Calculated properties

compound  symmetry  system  method  remark  result
CoTeBr  Cm  -  r2SCAN+rVV10  -  cell length a 6.221 Å; b-axis lattice constant 3.592 Å; lattice parameter c 6.601 Å
Cu4GaGe  No. 12  -  r²SCAN  -  cell length a 6.323 Å; b-axis lattice constant 15.53 Å; lattice parameter c 4.232 Å
BiInF6  No. 148  -  PBEsol  -  cell length a 5.823 Å; lattice parameter c 15.05 Å; density ρ 4.934 g/cm3; average nearest-neighbor distance 2.105 Å; closest atom–atom distance 2.083 Å
CaZnHf2N4  No. 63  point defect In_Zn, sublattice concentration 1/4  r²SCAN  -  cell length a 3.261 Å; b-axis lattice constant 10.95 Å; lattice parameter c 11.54 Å; average of the 4 shortest interatomic distances from the doping site 2.089 Å; atomic volume change ΔΩ/Ω0 3.002 %
SnGe11  No. 25  -  r²SCAN  -  cell length a 4.064 Å; b-axis lattice constant 12.21 Å; lattice parameter c 5.749 Å
NbRuNiAl  No. 216  -  r²SCAN  -  cell length a 6.079 Å
ZrMo3S7Cl  No. 1  close dopant pair  r2SCAN+D3(BJ)  -  cell length a 6.503 Å; b-axis lattice constant 6.520 Å; lattice parameter c 12.77 Å; shortest Cl–Cl distance 3.173 Å
HfSn3S6Se2  No. 6  -  r2SCAN+D3(BJ)  -  cell length a 6.428 Å; b-axis lattice constant 3.687 Å; lattice parameter c 12.13 Å
InGa2AlP4  No. 82  -  r²SCAN  -  cell length a 5.574 Å; lattice parameter c 11.11 Å
Ga2NP  No. 8  -  r²SCAN  -  cell length a 18.21 Å; b-axis lattice constant 3.510 Å; lattice parameter c 5.781 Å
HfPdTe4  No. 164  -  r2SCAN+rVV10  -  cell length a 3.994 Å; lattice parameter c 12.24 Å
BaMgPdAl  No. 160  point defect Pb_Al, sublattice concentration 1/8  r²SCAN  -  cell length a 4.540 Å; lattice parameter c 18.53 Å; average of the 6 shortest interatomic distances from the doping site 2.927 Å; atomic volume change ΔΩ/Ω0 0.803 %
Sr2NiTeO6  No. 87  -  r²SCAN  not the ground state  cell length a 5.552 Å; lattice parameter c 8.026 Å
BaAu3Ga2  P6/mmm  -  r²SCAN  doubtful: the k-mesh, or the interpolation on it, may be too coarse  cell length a 6.182 Å; lattice parameter c 3.945 Å; mean Ba–neighbor distance (18 nearest neighbors) 3.634 Å
MgIr4NiGa2  P4/mmm  -  r²SCAN  -  cell length a 4.253 Å; lattice parameter c 6.026 Å
Mg2SeI2  -  2D slab  r²SCAN  -  cell length a 4.034 Å; out-of-plane distance between the outermost atoms 6.512 Å
cubic perovskite SrFeO3  Pm-3m  Nb substituting for Sr, 1 in 8  r²SCAN  -  cell length a 3.856 Å; average of the 12 shortest interatomic distances from the doping site 2.517 Å; atomic volume change ΔΩ/Ω0 2.347 %
scheelite-type ScVO4  -  point defect Hf_V, sublattice concentration 1/10  r²SCAN  -  cell length a 4.884 Å; lattice parameter c 10.60 Å; average of the 4 shortest interatomic distances from the doping site 1.993 Å; atomic volume change ΔΩ/Ω0 1.154 %
HfPt4S2Se8  No. 164  point defect P_Se (site 1 of 4), P doping level: 3.12%  r2SCAN+D3(BJ)  -  cell length a 3.690 Å; lattice parameter c 26.94 Å; average of the 3 shortest interatomic distances from the doping site 2.536 Å; atomic volume change ΔΩ/Ω0 -1.569 %
α-Zn3P2  No. 137  point defect Br_P (site 1 of 3), sublattice concentration 1/16  r²SCAN  -  cell length a 8.123 Å; lattice parameter c 11.31 Å; average of the 4 shortest interatomic distances from the doping site 2.756 Å; atomic volume change ΔΩ/Ω0 2.083 %
La2CuO4  No. 64  point defect Cr_Cu, sublattice concentration 1/4  r²SCAN  -  cell length a 5.395 Å; b-axis lattice constant 12.85 Å; lattice parameter c 5.573 Å; average of the 4 shortest interatomic distances from the doping site 1.932 Å; atomic volume change ΔΩ/Ω0 1.354 %
stillwellite-type BaBPO5  -  point defect N_O (next to 1 B and 1 P), sublattice concentration 1/15  HSE06  -  cell length a 7.158 Å; lattice parameter c 7.019 Å; average of the 2 shortest interatomic distances from the doping site 1.594 Å; atomic volume change ΔΩ/Ω0 0.985 %
Ga7AsSb6  No. 44  point defect Ge_Ga (site 3 of 4), sublattice concentration 1/14  r²SCAN  -  cell length a 4.316 Å; b-axis lattice constant 30.14 Å; lattice parameter c 6.075 Å; average of the 4 shortest interatomic distances from the doping site 2.694 Å; atomic volume change ΔΩ/Ω0 1.174 %
Ca2MgAu  P4/mmm  -  r²SCAN  -  cell length a 3.635 Å; lattice parameter c 8.261 Å
Sr4Nb3O10  No. 139  -  r²SCAN  -  cell length a 4.034 Å; lattice parameter c 28.72 Å
Pt2S3  No. 166  point defect Co_Pt (3-fold site), sublattice concentration 1/12  r2SCAN+rVV10  -  cell length a 3.554 Å; lattice parameter c 48.95 Å; average of the 3 shortest interatomic distances from the doping site 2.112 Å; atomic volume change ΔΩ/Ω0 -0.733 %
Ni6SnTe2  I4mm  -  r²SCAN  -  cell length a 3.766 Å; lattice parameter c 19.18 Å; density ρ 8.865 g/cm3; average nearest-neighbor distance 2.526 Å; closest atom–atom distance 2.471 Å
InSe3  No. 1  point defect Bi_Se (site 6 of 6), Bi doping level: 4.17%  r2SCAN+D3(BJ)  -  cell length a 4.087 Å; b-axis lattice constant 7.074 Å; lattice parameter c 8.958 Å; average of the 2 shortest interatomic distances from the doping site 2.714 Å; atomic volume change ΔΩ/Ω0 1.031 %
Co2Pt7  No. 69  point defect Fe_Co, sublattice concentration 1/6  r²SCAN  -  cell length a 3.865 Å; b-axis lattice constant 11.65 Å; lattice parameter c 11.64 Å; average of the 12 shortest interatomic distances from the doping site 2.699 Å; atomic volume change ΔΩ/Ω0 0.266 %
KBaHgBi  No. 216  -  HSE06  -  cell length a 8.443 Å; density ρ 6.468 g/cm3; average nearest-neighbor distance 3.656 Å; mean Bi–neighbor distance (8 nearest neighbors) 3.656 Å
Hf4ZnGeC2  P-6m2  Ta substituting for Hf (site 2 of 2), 1 in 16  r²SCAN  -  cell length a 3.271 Å; lattice parameter c 13.75 Å; average of the 3 shortest interatomic distances from the doping site 2.179 Å; atomic volume change ΔΩ/Ω0 -1.030 %
minium (Pb3O4)  -  point defect Cr_Pb (6-fold site), sublattice concentration 1/12  r²SCAN  -  cell length a 8.803 Å; lattice parameter c 6.477 Å; average of the 6 shortest interatomic distances from the doping site 1.949 Å; atomic volume change ΔΩ/Ω0 -4.474 %